First-principles data

A top Zr atom (originally bonded to 6 F) carrying 2 NH3 on (-111) surface of β-ZrF4 (1.80 nm² supercell) was studied in r²SCAN+rVV10 (remark: a state may be metastable), where its atoms-in-molecules (AIM) Bader charge of Zr equals 2.84 e, its total Bader charge of the ligands equals 0.26 e, its distance the Zr atom is displaced outwards equals 0.21 Å, its shortest bond length between the Zr atom and the surface equals 2.14 Å and its residual coordination number of the Zr atom to the surface equals 5.